First-principles data

Crystal & Symmetry & System & Functional & Density of electronic states g(E) within roughly 0.4 eV on either side of the Fermi level [states/eV per atom] \\
\hline
TaHfSrBaO6 & F-43m & point defect Sn_Ta, 1/4 substitution & DFT-PBE & 0.182 \\
A15 AuTi3 & - & - & DFT (LDA) & 1.044 \\
Sn2Si4C5Ge & P3m1 & neutral point defect H_i, supercell size: 36 atoms & DFT-r2SCAN & 0.070 \\
MoTa3S8 & - & freestanding sheet & revPBE & 0.515 \\
Ti2W3NbC6 & C2/m & - & DFT-PBE & 0.359 \\
LuReNiAl & F-43m & neutral Al vacancy, 32-atom cell & DFT-PBE & 0.901 \\
ReMo3S8 & - & freestanding sheet & PBE+SOC & 0.297 \\
Si2CGe & P6_3mc & - & revTPSS & 0.195 \\